DFT results

methylated amorphous SiO2 with 2.8 Si-CH3/nm² and 1.4 OH/nm² (model of SiOCH), BCl3 adsorbed, 1.45 nm² supercell, gas pressure 10 Pa; transition-state theory on r2SCAN+rVV10 (remark: not checked against measurements; one patch of a glass that a learned potential made; the slab may have a lower form); log10 of the equilibrium fractional coverage by the intact molecule, ignoring reactions (250 °C) -9.2
amorphous Al2O3 surface with an OH density of 7.2 nm⁻², phenol adsorbed, 1.11 nm² supercell, gas pressure 10 Pa; transition-state theory on r2SCAN+rVV10 (remark: not checked against measurements; includes a surface proton's move; one patch of a glass that a learned potential made; the slab has a lower form); log10 of the equilibrium fractional coverage by the intact molecule, ignoring reactions (250 °C) -1.8
NH2/NH-terminated amorphous Si3N4 (4.3 NH2/nm², 4.3 NH/nm²), bis(cyclopentadienyl)dihydridomolybdenum adsorbed, 1.16 nm² supercell, gas pressure 10 Pa; transition-state theory on rev-vdW-DF2//r2SCAN+rVV10 (remark: not checked against measurements; one patch of a glass that a learned potential made; the slab has a lower form); log10 of the equilibrium fractional coverage by the intact molecule, ignoring reactions (250 °C) -6.8
Cu (111), bare, HfCl4 adsorbed on a full inhibitor layer of butyl(dimethylamino)dimethylsilane (bound by SiMe2(nBu)(NMe2) → SiC8H20N* + ½ H2; 1.3 per nm²), less one molecule per cell,, 1.48 nm² supercell, gas pressure 10 Pa; transition-state theory on optB88-vdW//r2SCAN+rVV10 (remark: not checked against measurements; with estimated vibrations); log10 of the equilibrium fractional coverage by the intact molecule, ignoring reactions (250 °C) -2.0
Ru (0001), bare, NH3 adsorbed on a full inhibitor layer of butanethiol (bound by BuSH → C4H9S* + ½ H2; 5.7 per nm²), 1.57 nm² supercell, gas pressure 10 Pa; transition-state theory on r2SCAN+rVV10 (remark: this method missed its lab check on layers' densities and losses; includes a rearrangement of the surface); log10 of the equilibrium fractional coverage by the intact molecule, ignoring reactions (250 °C) -12.0
amorphous HfO2 surface with an OH density of 6.7 nm⁻², tetrakis(dimethylamido)hafnium adsorbed on a full inhibitor layer of butanethiol (bound by BuSH + OH* → C4H9S* + H2O; 3.3 per nm²), 1.19 nm² supercell, gas pressure 10 Pa; transition-state theory on optB88-vdW//r2SCAN+rVV10 (remark: not checked against measurements; one patch of a glass that a learned potential made; with estimated vibrations); log10 of the equilibrium fractional coverage by the intact molecule, ignoring reactions (250 °C) -5.2
bare W(110), tetrakis(dimethylamido)hafnium adsorbed on a full inhibitor layer of bis(dimethylamino)dimethylsilane (bound by SiMe2(NMe2)2 → SiC4H12N* + C2H6N*; 1.3 per nm²), 1.48 nm² cell, gas at 10 Pa; transition-state theory on optB88-vdW//r2SCAN+rVV10 (remark: not checked against measurements; with estimated vibrations); log10 of the equilibrium fractional coverage by the intact molecule, ignoring reactions (250 °C) -7.2
Mo (110), bare, MoO2Cl2 adsorbed on a full inhibitor layer of hexanethiol (bound by HexSH → C6H13* + S* + ½ H2; 2.6 per nm²), 1.54 nm² supercell, gas pressure 10 Pa; transition-state theory on rev-vdW-DF2//r2SCAN+rVV10 (remark: not checked against measurements; the inhibitors move aside, over an unknown barrier; with estimated vibrations); log10 of the equilibrium fractional coverage by the intact molecule, ignoring reactions (400 °C) 0.0
bare TiN(100) slab, bis(ethylcyclopentadienyl)ruthenium adsorbed on a full inhibitor layer of butylamine (bound by BuNH2 → C4H10N* + ½ H2; 5.6 per nm²), less one molecule per cell,, 1.78 nm² supercell, gas pressure 10 Pa; transition-state theory on rev-vdW-DF2//r2SCAN+rVV10 (remark: not checked against measurements; with estimated vibrations); log10 of the equilibrium fractional coverage by the intact molecule, ignoring reactions (250 °C) -7.7